At the rev-vdW-DF2//r²SCAN+rVV10 level, the reaction O-H* + HfCp2Cl2 → O-Hf(C5H5)Cl2* + CpH (HfCp2Cl2 = dichlorobis(cyclopentadienyl)hafnium) on amorphous WO3 with 4.1 OH per nm² (a model of tungsten's native oxide) (1.46 nm² cell) (remark: not checked against measurements; one patch of a glass that a learned potential made) shows an energy of the adsorbed products relative to the separated reactants of -0.63 eV, an overall reaction energy, separated reactants to separated products of -0.26 eV and a gaseous product desorption energy of 0.37 eV.
According to B3LYP-D4/C-PCM with no outer waters, [BaCl(OH)(H₂O)₇](aq) (distorted tricapped trigonal prismatic, singlet) has a harmonic wavenumber of the highest-frequency mode of 3845 1/cm.
At the r2SCAN meta-GGA level, a Zn atom (neighbours O at 1.90, 2.02, 2.07 and 2.11 Å; nearest metal In at 3.07 Å; 3.83 Å from the defect) at interstitial H (charge +1; as a hydroxyl; nearest metals Ga at 2.2 Å, Ga at 2.5 Å, Ga at 2.7 Å, In at 2.8 Å and Ga at 3.3 Å) in amorphous multicomponent oxide with In, Ga and Zn cations in a mole ratio of 2:2:1 (remark: not checked against measurements; a learned potential made the glass; without the cell's charged background, about 0.2 eV higher per unit of positive charge; with the core hole its sign may differ) shows an initial-state contribution to the Zn 1s binding energy shift from the average over Zn atoms in the defect-free film of 0.13 eV and an initial-state zinc 1s core-electron binding energy minus that of the same atom without the defect of 0.45 eV.
According to transition-state theory on r²SCAN+rVV10, the reaction O-H* + AlMe2(OiPr) → O-AlMe2* + iPrOH (AlMe2(OiPr) = isopropoxodimethylaluminium) at a full inhibitor layer of bis(dimethylamino)dimethylsilane (bound by SiMe2(NMe2)2 + H* → SiC4H12N* + C2H7N; 2.1 per nm²), less one molecule per cell, on OH-terminated amorphous SiO₂ (4.1 OH nm⁻²) (in-plane cell area 1.45 nm², pressure of the gas 10 Pa) (remark: not checked against measurements; one patch of a glass that a learned potential made; the reference layer relaxed to a lower form; the slab has a lower form; with estimated vibrations) has a 250 °C desorption rate constant of the gaseous product, as log10(k/s⁻¹) of 4.3 and a log10 of the reaction probability per surface collision at 250 °C of -0.3.